First-principles data

Ir4La2Si3Ti (space group P-4m2); DFT-r2SCAN; average volume per atom: 18.0 A^3/atom
Ge2O12STa2 (space group Cc); r²SCAN shifted to the HSE06 gap; refractive index at 589 nm nearly normal to the bc plane: 1.73; refractive index at 589 nm for light polarized along b: 1.76; n (λ = 589 nm, E at 10° to c): 1.76
C14H9Fe2O7PS2 (space group P-1); r²SCAN+rVV10; n(Fe 3d) per atom summed over filled states: 6.9; occupied Fe 3d band center relative to the valence band maximum: -1.64 eV; n(H 1s) per atom summed over filled states: 0.7; occupied H 1s band center relative to the valence band maximum: -5.60 eV; n(C 2p) per atom summed over filled states: 2.6; occupied C 2p band center relative to the valence band maximum: -4.95 eV
Se3SnZr (space group C2/m); r²SCAN+rVV10; electron effective mass me* along the b direction: 0.36 m₀; electron effective mass perpendicular to the bc plane: 0.58 m₀; me* along c: 1.3 m₀
O3SnTl2 (space group Pnma); DFT-r2SCAN; zz component of the Sn electric-field-gradient tensor in its principal axis system: 8.83 ×10²¹ V/m²; quadrupole asymmetry parameter for tin: 0.36
AlGa2Hf3NiRh2 (space group Amm2); DFT-r2SCAN; magnitude of CQ(Al): 3.78 MHz; position of the highest-frequency peak in the aluminum NQR spectrum: 1.01 MHz
Sb2SiTi5 (space group I4/mcm); DFT-r2SCAN; bare Drude plasma energy: 2.50 eV; smallest eigenvalue of the unscreened plasma frequency tensor: 1.94 eV; lowest plasmon excitation energy: 18.27 eV; total solar absorptance of an opaque surface: 47 %; visible light transmission (VLT) through a 10 nm film: 31 %; hyperbolic bandwidth: 0.00 eV
In4NiYb (space group Cmcm); DFT-r2SCAN; hyperbolic bandwidth: 0.00 eV; mean interband ε″ (800–2500 nm): 48